Calculated properties

Crystal  Symmetry  System  Functional  Remark  Result
PtLu<sub>2</sub>Li  Fm-3m  -  DFT (r2SCAN)  -  density of states within about 0.2 eV of the Fermi level 0.701 states/eV per atom; mean Fermi velocity 3.173 10⁵ m/s
Ru<sub>2</sub>B<sub>3</sub>  P6<sub>3</sub>/mmc  -  r²SCAN+D3(BJ)-ATM  -  density of states within about 0.2 eV of the Fermi level 0.191 states/eV per atom
SnCuAg  -  thin (001)-oriented layer, around 13 angstroms thick, outermost tin swapped out for indium  DFT (PBEsol)  doubtful  density of states within about 0.2 eV of the Fermi level 0.415 states/eV per atom
Ni<sub>3</sub>CoSi<sub>4</sub>  -  thin (100)-oriented layer, thickness ≈ 8 Å, indices referred to the ordered cell, Al substituted for the outermost Si  DFT (PBE)  -  density of states within about 0.2 eV of the Fermi level 0.650 states/eV per atom